When an In atom (neighbours O at 2.13, 2.13, 2.20, 2.23 and 2.34 Å; H at 1.84 Å; nearest metal Ga at 3.03 Å; 1.84 Å from the defect) at interstitial H (charge -1; as H on metal; nearest metals In at 1.8 Å, Ga at 2.1 Å, Ga at 3.1 Å, Ga at 3.4 Å and Ga at 3.7 Å) in indium gallium oxide (amorphous, 1 In per 2 Ga) is calculated with DFT (r2SCAN) (remark: such values missed their lab check, which had only other elements; a learned potential made the glass; usually not the lowest form at this charge; the sign means little, as η is near 1), the quadrupole coupling C_Q of ¹¹⁵In is 255 MHz and the field-gradient asymmetry η is 0.90.
When Ga-substituted wurtzite Al0.67Sc0.33N (16.7% cation-site substitution) (0% biaxially strained (0001) film, disorder represented by a single Al24Sc16Ga8N48 SQS, concerted polarization flip through the flat-layered hexagonal structure) is calculated with DFT-LDA, the spontaneous polarization (half the charge switched along c) is 112.5 μC/cm².
When (dimethylamino)trimethylsilane adsorbed on clean Cu(110) surface (1.08 nm² supercell) is calculated with transition-state theory on rev-vdW-DF2//r2SCAN+rVV10 (remark: this method missed its lab check on desorption), the Arrhenius activation energy of molecular desorption (250 °C) is 0.85 eV, the log10 of the rate constant of molecular desorption in s⁻¹ (150 °C) is 7.9, the log10 of the rate constant of molecular desorption in s⁻¹ (250 °C) is 9.9, the log10 of the rate constant of molecular desorption in s⁻¹ (350 °C) is 11.2 and the log10 of the rate constant of molecular desorption in s⁻¹ (450 °C) is 12.1.
When Al_W at the unstable stacking fault along the 1/2[1-11] slip path on (110) in W (tungsten) [Im-3m] is calculated with DFT (r2SCAN) (remark: not checked against measurements), the segregation energy (on the site nearest the fault plane, negative if bound) is -0.564 eV and the change in the fault energy per 1% of sites (estimated for a dilute random solution) is -20.4 mJ/m².
When a two-atom system of uncharged Sc and Xe in free space (lowest electronic state found, relative to the separated-atom limit) is calculated with scalar-relativistic r2SCAN (remark: not checked against measurements), the interaction energy (0.6 Å apart) is 1072.5 eV, the interaction energy (0.7 Å apart) is 641.1 eV, the interaction energy (0.8 Å apart) is 411.8 eV, the interaction energy (0.9 Å apart) is 278.1 eV, the interaction energy (1 Å apart) is 191.5 eV and the interaction energy (1.1 Å apart) is 130.8 eV.
When an inhibitor layer of aniline (bound by aniline → C6H6N* + H*) on clean RuO2(110) surface (1.18 nm² supercell) is calculated with optB88-vdW//r2SCAN+rVV10 (remark: r2SCAN+rVV10 missed its lab check on layers' densities and losses; another form of the layer is likelier; its electronic state is in doubt), the reaction energy per added molecule (from 0 to 0.9 per nm²) is -2.39 eV, the reaction energy per added molecule (from 0.9 to 1.7 per nm²) is -2.48 eV and the reaction energy per added molecule (from 1.7 to 2.6 per nm²) is -1.82 eV.
We ran RPBE on RuAl [Pm-3m] (in tension along [221], other stresses relaxed) (remark: the same calculation in r2SCAN missed its lab check; in r2SCAN an instability sets in before the peak) and found that its ideal tensile strength (first peak of the true stress) is 22.8 GPa.
When the Si-terminated C54 TiSi2(111) slab with Sc substituted at one Si site 3.1 Å below the surface (indexed with a < b < c) is calculated with r2SCAN+rVV10 on rescaled rev-vdW-DF2 geometries (remark: the same calculation in rev-vdW-DF2 missed its lab check on pure metals; the clean surface is partly reconstructed), the substitution energy (Sc taken from solid Sc, Si returned to solid Si) is 0.56 eV and the segregation energy (from the like site 4.4 Å deep, negative if this site is favored) is -0.41 eV.
We ran DFT (r2SCAN) on an O vacancy in the near-interface region of crystalline monoclinic HfO2(001) on amorphous SiO2 (1.7 Å into the monoclinic HfO2 from interface 2, at a site bonded to 3 Hf, Fermi level at the VBM of monoclinic HfO2, against O2 molecules) (remark: one site in one model; not checked against measurements) and found that its formation energy (charge +1) is 3.54 eV, its formation energy (charge 0) is 6.96 eV, its formation energy (charge -1) is 11.67 eV and its formation energy (charge -2) is 16.46 eV.
When the gas-phase ion-pair formation e⁻ + P(OEt)3 → P(OEt)2⁺ + OEt⁻ + e⁻ is calculated with r2SCAN-D4//ωB97X-D3(BJ) (remark: not checked against measurements), the thermochemical threshold energy at 0 K is 8.44 eV.
When polar orthorhombic (Pca21) HfO2 with Si on 6.25% of the cation sites (one Hf30Si2O64 quasi-random supercell as a single-domain (111) film, equibiaxial strain of +1%, Voigt axes set with 1 on the long axis and 3 on the polarization vector counted from the fluorite structure) is calculated with r2SCAN+rVV10 (remark: not checked against measurements), the elastic constant C44 is 86 GPa, the elastic constant C55 is 27 GPa and the elastic constant C66 is 95 GPa.
When an O atom (bonded to 3 In and 1 Zn; 3.38 Å from the defect) (the lower in coupling of 2 such) at interstitial H (charge +1; as a hydroxyl; nearest metals In at 2.3 Å, In at 2.6 Å, Zn at 2.6 Å, In at 2.6 Å and In at 2.8 Å) in In-Ga-Zn oxide (amorphous, 4:1:1 metal atomic ratio) is calculated with HSE06 on r2SCAN geometries (remark: such values missed their lab check; a learned potential made the glass), the quadrupole coupling C_Q of ¹⁷O is -2.39 MHz.
We ran LAK on r2SCAN geometries on a Ga atom (bonded to 4 O; 3.55 Å from the defect) at an O vacancy holding two H (charge +2; as one H on metal and a hydroxyl; the missing O was bonded to 2 Ga and 1 Zn; nearest metals Ga at 1.8 Å, Ga at 1.9 Å, Zn at 2.1 Å, Ga at 2.5 Å and Ga at 3.7 Å) in amorphous In-Ga-Zn oxide (In:Ga:Zn = 2:1:1) (remark: such values missed their lab check; a learned potential made the glass) and found that its quadrupole coupling C_Q of ⁷¹Ga is 17.7 MHz.
When the reaction Ru(chd)(CO)3 → C9H7O3Ru* + H* (by C-H scission; Ru(chd)(CO)3 = tricarbonyl(1,3-cyclohexadiene)ruthenium) at a full inhibitor layer of (dimethylamino)trimethylsilane (bound by SiMe3(NMe2) → SiC5H14N* + ½ H2; 1.9 per nm²) on bare Ru(0001) (1.57 nm² cell) is calculated with optB88-vdW//r2SCAN+rVV10 (remark: not checked against measurements; the inhibitors move aside, over an unknown barrier), the reaction energy (from the separated reactants to the adsorbed products) is -1.89 eV.
We ran r2SCAN + spin-orbit coupling on LuAu4 [I4/m] (r2SCAN structure) and found that its product ρλ of resistivity and mean free path (constant mean free path, along a) is 17.0 ×10⁻¹⁶ Ω m², its product ρλ of resistivity and mean free path (constant mean free path, along c) is 16.0 ×10⁻¹⁶ Ω m² and its product ρλ of resistivity and mean free path (constant mean free path, from the conductivity's mean over directions) is 16.7 ×10⁻¹⁶ Ω m².
We ran r2SCAN+rVV10 on tetragonal ZrO2 (P42/nmc) whose cation sites are 3.12% Al and 3.12% Ga and whose O sites are 1.56% vacant for charge compensation (fully relaxed, single Zr30AlGaO63 SQS) (remark: not checked against measurements) and found that its mean optical permittivity is 5.00.